Computed values

| formula | space group | method | remark | mixing energy relative to RhCo and RhNi in the P-6m2 structure [meV atom⁻¹] |
|---|---|---|---|---|
| Rh3CoNi2 | R32 | LDA (VWN) | doubtful: it includes the strain energy of another functional's geometry | -10.15 |